Computed values

crystal; space group; system; theory; remark; M_tot per cell [μB]; largest on-site spin moment [μB]
CsLiMgS₂; I-4m2; point defect V(Cs)⁰, 25-atom simulation cell; r²SCAN+D4; -; 1; 0.114
Hf₂ZrS₄Se₂; -; point defect V(S)⁰ (site 3 of 4) in a sheet, 27-atom simulation cell; LDA; doubtful; 0.469; 0.058